a single F-for-O substitution in amorphous-phase InGaZnO4 (first shell of the O site before the defect is introduced: Ga at 1.84 Å, Zn at 1.96 Å, In at 2.19 Å) was studied in HISS (remark: a learned potential made the glass; not checked against measurements; one site in one model), where its (−1/+1) CTL below the CBM equals -1.07 eV.